Bi2 Cs3 Se6 Y1 [C2/m, no. 12], light: 520, lifetime: 1, gap: G0W0, bands: semilocal
functional: a photovoltaic cell's simulation (drift-diffusion, with G0W0's gap and AMSET on r2SCAN's bands)
monochromatic cell efficiency η at 520 nm: 4.4 %
open-circuit voltage (VOC) at a laser wavelength of 520 nm: 1.48 V
short-circuit current density Jsc normalized to laser irradiance at 520 nm: 64 mA/W
fill factor (FF) under a 520 nm laser: 46 %

B2 Fe1 Os4 Sc2 W1 [P4/mbm, no. 127]
functional: r2SCAN
modulus of rigidity (G): 140 GPa
Young's modulus: 358 GPa